Within r2SCAN + T-matrix, Mn on Si's site in 4H-SiC (P63mc) (4H polytype, quasi-cubic (k) Si site, charge -1, 4 unpaired electrons) (remark: not checked against measurements; the defect's scattering is probably a little low; a charged defect's resonance can depend on the cell's size; leaves out scattering by the defect's spin or reorientation; rough, as its electronic state depends on the k-points; sensitive to a small gap between the defect's levels) is found to have a lowest resonance frequency of phonon scattering from scattering phase shifts, sharp and broad resonances alike of 4.9 THz.